formula & symmetry & system & functional & remark & result \\
\hline
Zn$_{3}$Cd$_{3}$SeTe$_{5}$ & P3m1 & - & r2SCAN meta-GGA & - & formation energy per atom -0.56 eV per atom \\
Ga$_{6}$InP$_{5}$As$_{2}$ & R3m & -2.25% [11-20] uniaxial strain & r2SCAN meta-GGA & - & lowest q = 0 optical phonon frequency ν$_{opt}$ (minus sign if imaginary) 35.45 cm⁻¹ \\
Cu$_{2}$BeBrCl$_{3}$ & Cm & - & PET-OMat-S (machine-learned potential) & - & lowest q = 0 optical phonon frequency ν$_{opt}$ (minus sign if imaginary) 49.10 cm⁻¹ \\
Cd$_{2}$Zn$_{4}$Te$_{5}$Se & Cm & - & HLE17 & - & calculated electronic band gap 1.40 eV \\
HfZrS4 & P-3m1 & +1.5% biaxial strain in the (0001) plane & B3PW91 & - & calculated smallest direct gap 2.642 eV \\
V2Pd & Fmmm & - & GGA-PBEsol & - & unit-cell edge length a 3.287 angstrom; cell length b 4.066 angstrom; length of lattice vector c 12.10 angstrom; density 8.556 g/cm3; mean nearest-neighbor separation 2.562 angstrom \\
ZnCuP & P-62m & - & TM & doubtful: it includes the strain energy of another functional's geometry & formation energy per atom 0.00 eV per atom \\
PbSn2ZnSeS3 & Cm & - & r2SCAN meta-GGA & doubtful & orientationally averaged electronic relative permittivity ε$_{r}$,∞ 9.545; n$_{∞}$ (orientational average) 3.089 \\
Cu2CdSnTe4 & I-42m & - & GAM & - & average volume per atom 33.4 Å³ per atom \\
PdV$_{4}$ & Fmmm & - & HSE06 hybrid DFT & - & average volume per atom 13.4 Å³ per atom \\
InTi$_{4}$C$_{2}$S & P-6m2 & - & HSE06 hybrid DFT & doubtful: it includes the strain energy of another functional's geometry & formation energy per atom -1.13 eV per atom \\
Cs2ScBiTe4 & P2/m & - & PET-MAD-S 1.6 (machine-learned potential) & - & average volume per atom 38.8 Å³ per atom \\